r²SCAN gives monoclinic intermetallic Mn$_2$Pd$_5$Au$_5$ (space group #12) a magnetic moment of 0.78 μB per atom.
r²SCAN predicts that orthorhombic MnCuSb$_2$ (manganese copper antimonide) (space group #38) has a magnetic moment of 0.93 μB per atom.
r2SCAN+rVV10 gives monoclinic C$_8$H$_{20}$Cl$_4$CuN$_2$O$_4$ (space group #14) a magnetic moment of 0.03 μB per atom.
r2SCAN+U gives U(PO4)F (space group Pnma) a magnetic moment of 0.00 μB per atom.
r2SCAN+U predicts that monoclinic TiV$_2$O$_6$ (titanium vanadium oxide) (space group #8) has a magnetic moment of 0.00 μB per atom.
r²SCAN gives HfNi9Zn2 (space group P4/mmm) a magnetic moment of 0.24 μB per atom.
r2SCAN+rVV10 predicts that MnThBr (space group P-3m1) has a magnetic moment of 0.00 μB per atom.
r2SCAN+U gives CeCl₂F (space group C2/c) a magnetic moment of 0.00 μB per atom.
r2SCAN+rVV10 predicts that orthorhombic C$_5$H$_3$ClCuN$_2$O$_2$ (space group #57) has a magnetic moment of 0.00 μB per atom.
r²SCAN gives tetragonal Y$_2$MnPt$_3$Ge$_4$ (yttrium manganese platinum germanide) (space group #115) a magnetic moment of 0.00 μB per atom.
r²SCAN gives Li2AmF6 (space group P-31m) a magnetic moment of 0.56 μB per atom.
r²SCAN gives tetragonal intermetallic Sc$_2$InAl (space group #139) a magnetic moment of 0.00 μB per atom.
r2SCAN+U+rVV10 predicts that MnC₂O₄·3H₂O (space group #54) has a magnetic moment of 0.00 μB per atom.
r²SCAN predicts that CaScMg6 (space group P4/mmm) has a magnetic moment of 0.00 μB per atom.
r²SCAN gives orthorhombic Mn$_2$RhS$_4$ (manganese rhodium sulfide) (space group #74) a magnetic moment of 0.00 μB per atom.
r²SCAN predicts that tetragonal intermetallic La$_4$Cu (space group #87) has a magnetic moment of 0.00 μB per atom.
r²SCAN predicts that hexagonal Ti$_2$Si (titanium silicide) (space group #194) has a magnetic moment of 0.00 μB per atom.
r2SCAN+U predicts that monoclinic Li$_3$FeO$_2$F$_2$ (space group #13) has a magnetic moment of 0.00 μB per atom.
r²SCAN predicts that tetragonal intermetallic Ba$_2$SrSn$_2$ (space group #127) has a magnetic moment of 0.12 μB per atom.
r²SCAN predicts that La2GaGe (space group Amm2) has a magnetic moment of 0.26 μB per atom.
r²SCAN gives triclinic intermetallic Fe$_2$Rh$_5$Ir$_2$ (space group #2) a magnetic moment of 0.00 μB per atom.
r2SCAN+U gives triclinic ZnV$_4$(PO$_4$)$_6$ (space group #2) a magnetic moment of 0.00 μB per atom.
r2SCAN+U+rVV10 gives monoclinic GdMnCl$_6$ (gadolinium manganese chloride) (space group #5) a magnetic moment of 0.38 μB per atom.
r²SCAN predicts that orthorhombic intermetallic MnPt$_2$Cu$_5$ (space group #55) has a magnetic moment of 0.00 μB per atom.
r2SCAN+rVV10 gives Ag2CuPdCl6 (space group P1) a magnetic moment of 0.00 μB per atom.
r²SCAN gives FeRu5Al4 (space group P4/mmm) a magnetic moment of 0.00 μB per atom.
r2SCAN+rVV10 predicts that C18H24CuN2O12 (space group P-1) has a magnetic moment of 0.02 μB per atom.
r2SCAN+U gives NiGa2GeO6 (space group C2/c) a magnetic moment of 0.00 μB per atom.
r2SCAN+U gives monoclinic K$_2$Ce$_2$CoO$_6$ (potassium cerium cobalt oxide) (space group #12) a magnetic moment of 0.27 μB per atom.
r²SCAN predicts that hexagonal intermetallic BaAgSn (space group #194) has a magnetic moment of 0.08 μB per atom.
r2SCAN+U+rVV10 gives CsNaCoCl4 (space group P21/m) a magnetic moment of 0.00 μB per atom.
r2SCAN+U+rVV10 gives tetragonal Cs$_4$Mn$_3$Cl$_{10}$ (cesium manganese chloride) (space group #139) a magnetic moment of 0.00 μB per atom.